Computed values

| Formula | Case | Functional | Remark | O 1s binding energy shift in the initial-state approximation, relative to the O mean in the pristine film [eV] | Defect-induced initial-state shift in the O 1s binding energy of the same atom [eV] |
|---|---|---|---|---|---|
| amorphous multicomponent oxide with In, Ga and Zn cations in a mole ratio of 1:1:2 | O atom (bonded to 2 In, 1 Ga and 1 Zn; 3.11 Å from the defect) at an O vacancy (charge 0; the missing O was bonded to 1 In, 1 Ga and 2 Zn; nearest metals Zn at 1.8 Å, In at 1.9 Å, Zn at 1.9 Å, Ga at 2.5 Å and Zn at 3.4 Å) | r2SCAN meta-GGA | not checked against measurements; a learned potential made the glass; with the core hole its sign may differ | 0.54 | 0.10 |
| amorphous gallium-zinc oxide (1:1 Ga:Zn) | O atom (bonded to 2 Ga and 1 Zn; 2.86 Å from the defect) at interstitial H (charge +1; as a hydroxyl; nearest metals Ga at 2.4 Å, Zn at 2.4 Å, Ga at 3.0 Å, Zn at 3.1 Å and Zn at 3.5 Å) | r2SCAN meta-GGA | not checked against measurements; a learned potential made the glass; without the cell's charged background, about 0.2 eV higher per unit of positive charge; with the core hole its sign may differ | 0.22 | 0.07 |
| amorphous indium-zinc oxide (2:1 In:Zn) | O atom (bonded to 3 In and 1 Zn; 2.87 Å from the defect) at an O vacancy holding one H (charge +1; as H on metal; the missing O was bonded to 3 In and 1 Zn; nearest metals In at 2.3 Å, In at 2.4 Å, In at 2.4 Å, Zn at 2.7 Å and In at 2.9 Å) | r2SCAN meta-GGA | not checked against measurements; a learned potential made the glass; the structure isn't a minimum in HSE06; includes a lasting rearrangement of the glass; without the cell's charged background, about 0.2 eV higher per unit of positive charge; with the core hole its sign may differ | -0.32 | -0.07 |
| amorphous In-Ga-Zn oxide (In:Ga:Zn = 10:1:1) | O atom (bonded to 3 In and 1 Ga; 3.34 Å from the defect) at interstitial H (charge +1; as a hydroxyl; nearest metals In at 2.7 Å, In at 2.7 Å, In at 2.7 Å, In at 3.2 Å and In at 3.2 Å) | r2SCAN meta-GGA | not checked against measurements; a learned potential made the glass; the structure isn't a minimum in HSE06; without the cell's charged background, about 0.2 eV higher per unit of positive charge; with the core hole its sign may differ | 0.15 | 0.10 |